The reaction Si-CH3 + CH3OH → Si-OCH3 + CH4 of one molecule with one Si-CH3 bond in organosilicate glass (SiCOH) with one methyl group to each Si (modelled as Si22C22O33H66) (at one 1.84 Å bond picked as typical, with the attacked Si bonded to 3 O and 1 C, and the leaving C to 3 H and 1 Si at angles of 110°, 111° and 112° to the bond, in the product) was studied in r²SCAN+rVV10 (remark: the glass is a bond-switching model), where its distance between the attacked Si and the O of the molecule equals 1.62 Å.